DFT results

The etch step (*Si)SiF3 + HF(g) → *SiH + SiF4(g) (HF breaking the last Si-Si back bond; once the site has reacted with 2 HF) on Si0.5Ge0.5(100)-(2×1), with one H on each dimer atom (at the Si that starts bonded to F at 1.58, F at 1.59, F at 1.59 and Si at 2.33 Å, whose 2.33 Å bond breaks, 1.22 nm² cell) was studied in HSE06-D3(BJ)//r²SCAN+rVV10 (remark: its k-points omit Γ, so the gap may be too wide; one random arrangement of the alloy), where its calculated electronic gap of the starting thin slab model, counting surface states equals 2.20 eV, its pre-reaction highest occupied energy level of the slab with respect to vacuum equals -5.57 eV, its lowest unoccupied level of the slab relative to the vacuum level before reaction equals -3.37 eV and its calculated E_gap (thin slab, incl. surface states, TS) equals 2.19 eV.
Within HSE06-D3(BJ)//r²SCAN+rVV10, the etch step (*O)3Si(OH) + HF(g) → (*O)3SiF + H2O(g) (HF replacing OH) on α-quartz SiO2(10-10) with 7.6 vicinal silanols per nm² (1.31 nm² cell) is found to have a calculated electronic gap of the starting thin slab model, counting surface states of 7.54 eV, a pre-reaction highest occupied energy level of the slab with respect to vacuum of -9.41 eV, a lowest unoccupied level of the slab relative to the vacuum level before reaction of -1.87 eV, a calculated band gap Eg of the thin slab after reaction (surface states included, any gas-phase product removed) of 7.42 eV, a position of the slab's highest occupied electronic level after the step and loss of any gaseous product (vacuum level set to zero) of -9.28 eV and a vacuum-aligned lowest unoccupied level of the product slab, free of gaseous products of -1.86 eV.
The reaction O-H* + HfCp(NMe2)3 → O-Hf(C5H5)(NMe2)2* + HNMe2 (first ligand exchange) on hydroxylated monoclinic ZrO2(001), with 7.5 bridging OH per nm² (1.07 nm² cell) was studied in HSE06-D3(BJ)//r²SCAN+rVV10, where its calculated E_gap (thin slab, incl. surface states, before reaction) equals 5.52 eV, its vacuum-aligned highest occupied eigenvalue of the initial slab equals -7.86 eV, its slab LUMO energy relative to vacuum before the reaction step equals -2.33 eV, its calculated band gap of the thin slab after the reaction step (surface states included, any gas-phase product removed) equals 3.13 eV, its top of the slab's occupied states referenced to vacuum after the step once any gaseous product has left equals -5.27 eV and its vacuum-aligned lowest empty level of the slab after reaction and purge of any gaseous product equals -2.14 eV.
The etch step (*N)2SiF2 + HF(g) → (*N)SiF3 + *NH (HF breaking the Si-N back bond; once the site has reacted with 1 HF) on non-crystalline Si₃N₄ with surface concentrations [NH₂] = 4.3 nm⁻² and [NH] = 4.3 nm⁻² (at the Si that starts bonded to F at 1.59, F at 1.61, N at 1.73 and N at 1.75 Å, whose 1.73 Å bond breaks, 1.16 nm² cell) was studied in HSE06-D3(BJ)//r²SCAN+rVV10 (remark: one patch of a glass that a learned potential made; one site of one small amorphous model; the surface is metastable, as it has a lower form), where its calculated electronic gap of the starting thin slab model, counting surface states equals 4.71 eV, its pre-reaction highest occupied energy level of the slab with respect to vacuum equals -5.53 eV and its lowest unoccupied level of the slab relative to the vacuum level before reaction equals -0.82 eV.
Within HSE06-D3(BJ)//r²SCAN+rVV10, the reaction Si-H* + AlMe3 → Si-AlMe2* + CH4 (ligand exchange on a hydrogen-ended surface) on H/Si(111) at a coverage of one H on each first-layer Si (1.15 nm² cell) (remark: its k-points omit Γ, so the gap may be too wide) is found to have a calculated E_gap (thin slab, incl. surface states, before reaction) of 1.85 eV, a vacuum-aligned highest occupied eigenvalue of the initial slab of -5.27 eV, a slab LUMO energy relative to vacuum before the reaction step of -3.42 eV, a calculated energy gap of the thin slab including surface states at the reaction's saddle point of 1.86 eV, a calculated band gap of the thin slab after the reaction step (surface states included, any gas-phase product removed) of 1.85 eV and a top of the slab's occupied states referenced to vacuum after the step once any gaseous product has left of -5.05 eV.
Within HSE06-D3(BJ)//r²SCAN+rVV10, the reaction H2O(g) + H* → OH* + H2(g) (exchange with a surface group; the molecule's H atom bonds to the surface group's H atom, and the rest of the molecule stays on the surface) at a surface Ga atom on otherwise clean GaN(11-20) (1.14 nm² cell) (remark: its k-points omit Γ, so the gap may be too wide) is found to have a calculated E_gap (thin slab, incl. surface states, before reaction) of 3.53 eV, a vacuum-aligned highest occupied eigenvalue of the initial slab of -6.19 eV, a slab LUMO energy relative to vacuum before the reaction step of -2.67 eV, a calculated energy gap of the thin slab including surface states at the reaction's saddle point of 3.57 eV, a calculated band gap of the thin slab after the reaction step (surface states included, any gas-phase product removed) of 3.59 eV and a top of the slab's occupied states referenced to vacuum after the step once any gaseous product has left of -6.55 eV.
The etch step (*Ge)(*GeH)2GeH + NH3(g) → (*Ge)(*GeH)GeH(NH2) + *GeH2 (NH3 breaking the Ge-Ge chain bond) on H/Ge(110) at a coverage of one H on every top-layer Ge atom (1.36 nm² cell) was studied in HSE06-D3(BJ)//r²SCAN+rVV10 (remark: its k-points omit Γ, so the gap may be too wide), where its calculated electronic gap of the starting thin slab model, counting surface states equals 2.47 eV, its pre-reaction highest occupied energy level of the slab with respect to vacuum equals -5.13 eV, its lowest unoccupied level of the slab relative to the vacuum level before reaction equals -2.66 eV, its calculated E_gap (thin slab, incl. surface states, TS) equals 2.43 eV and its calculated electronic band gap of the product-adsorbed thin slab, with surface states included equals 2.44 eV.
The etch step (*NH)2(*O)Si(OH) + HF(g) + H2O(g) → (*NH)(*O)SiF(OH) + *NH2 + H2O(g) (HF breaking the Si-N back bond, with H2O as the proton's relay) on amorphous Si2N2O with 1.7 NH2, 3.4 OH and 3.4 NH per nm² (at the Si that starts bonded to O at 1.62, O at 1.66, N at 1.70 and N at 1.73 Å, whose 1.73 Å bond breaks, 1.18 nm² cell) was studied in r²SCAN+rVV10 (remark: its edge-sharing tetrahedra may be unusually reactive; one patch of a glass that a learned potential made; one site of one small amorphous model; the surface is metastable, as it has a lower form), where its calculated band gap Eg of the thin slab after reaction (surface states included, any gas-phase product removed) equals 4.45 eV.
Within r²SCAN+rVV10, a neutral Sb atom on Si's site in H/Si(001)-(2×1) surface subjected to −1.5% in-plane biaxial strain (2.29 nm² cell) (remark: a state is metallic, and so sensitive to the k-mesh; its k-points omit Γ, so the gap may be too wide) is found to have a calculated gap of the thin slab with its surface states (with Sb in the top atomic layer) of 0.02 eV, a calculated gap of the thin slab with its surface states (with Sb in the third atomic layer (between the dimer rows)) of 0.03 eV, a calculated gap of the thin slab with its surface states (with Sb in the third atomic layer (under a dimer row)) of 0.02 eV, a calculated gap of the thin slab with its surface states (with Sb in the fourth atomic layer (between the dimer rows)) of 0.02 eV, a calculated gap of the thin slab with its surface states (with Sb in the fourth atomic layer (under a dimer row)) of 0.02 eV and a calculated gap of the thin slab with its surface states (with Sb in the sixth atomic layer) of 0.02 eV.
The etch step *OH + *OH → *O + H2O(g) (H2O forming from OH and a neighbouring OH; once the site has reacted with 2 HBr) on bare (100)-oriented MgO substrate (1.41 nm² cell) was studied in HSE06-D3(BJ)//r²SCAN+rVV10, where its calculated band gap Eg of the thin slab after reaction (surface states included, any gas-phase product removed) equals 3.39 eV, its position of the slab's highest occupied electronic level after the step and loss of any gaseous product (vacuum level set to zero) equals -6.17 eV and its vacuum-aligned lowest unoccupied level of the product slab, free of gaseous products equals -2.78 eV.
A neutral Bi atom on Si's site in H-passivated Si(001)-2×1 (2.36 nm² cell) was studied in HSE06-D3(BJ)//r²SCAN+rVV10 (remark: its electronic state is in doubt; its k-points omit Γ, so the gap may be too wide), where its calculated gap of the thin slab with its surface states (with Bi in the fourth atomic layer (under a dimer row)) equals 0.11 eV, its highest occupied level of the slab (with Bi in the fourth atomic layer (under a dimer row), relative to vacuum) equals -3.56 eV, its lowest unoccupied level of the slab (with Bi in the fourth atomic layer (under a dimer row), relative to vacuum) equals -3.45 eV, its calculated gap of the thin slab with its surface states (with Bi in the sixth atomic layer) equals 0.15 eV, its highest occupied level of the slab (with Bi in the sixth atomic layer, relative to vacuum) equals -3.64 eV and its lowest unoccupied level of the slab (with Bi in the sixth atomic layer, relative to vacuum) equals -3.50 eV.
The etch step CH3F(g) → CH3 (on 1 O) + F (on 1 Sn) (CH3F breaking its C-F bond) on bare rutile SnO2(110) (1.29 nm² cell) was studied in HSE06-D3(BJ)//r²SCAN+rVV10 (remark: sensitive to the slab's thickness), where its calculated electronic gap of the starting thin slab model, counting surface states equals 2.39 eV, its pre-reaction highest occupied energy level of the slab with respect to vacuum equals -8.66 eV, its lowest unoccupied level of the slab relative to the vacuum level before reaction equals -6.28 eV, its calculated E_gap (thin slab, incl. surface states, TS) equals 2.42 eV and its calculated electronic band gap of the product-adsorbed thin slab, with surface states included equals 2.41 eV.
The reaction Al(CH3)3(g) + H* → Al(CH3)2* + CH4(g) (exchange with a surface group; the two bonds swap partners) at a surface C atom on (000-1) face of 4H-SiC terminated by hydrogen (0.98 nm² cell) was studied in r²SCAN+rVV10 (remark: its k-points omit Γ, so the gap may be too wide), where its calculated E_gap (thin slab, incl. surface states, before reaction) equals 3.24 eV, its calculated energy gap of the thin slab including surface states at the reaction's saddle point equals 3.23 eV and its calculated band gap of the thin slab after the reaction step (surface states included, any gas-phase product removed) equals 3.20 eV.
The reaction NH3(g) → NH2* + H* (dissociative adsorption; NH2 goes to the Al rest atom and H to the Al adatom) at an adatom and the nearest rest atom (bare Al and bare Al) on clean (0001) face of AlN in the (2×2) aluminum-adatom phase (1.00 nm² cell) was studied in HSE06-D3(BJ)//r²SCAN+rVV10 (remark: its k-points omit Γ, so the gap may be too wide), where its calculated E_gap (thin slab, incl. surface states, before reaction) equals 1.88 eV, its vacuum-aligned highest occupied eigenvalue of the initial slab equals -4.66 eV, its slab LUMO energy relative to vacuum before the reaction step equals -2.78 eV, its calculated energy gap of the thin slab including surface states at the reaction's saddle point equals 1.81 eV and its calculated final-state thin-slab band gap (products adsorbed, surface states included) equals 1.64 eV.
Within r²SCAN+rVV10, the etch step CH2F2(g) → CH2F (on 1 O) + F (on 1 Al) (CH2F2 breaking its C-F bond) on clean (0001) face of α-phase Al₂O₃ (1.37 nm² cell) is found to have a calculated electronic gap of the starting thin slab model, counting surface states of 5.36 eV, a calculated E_gap (thin slab, incl. surface states, TS) of 3.09 eV and a calculated electronic band gap of the product-adsorbed thin slab, with surface states included of 4.97 eV.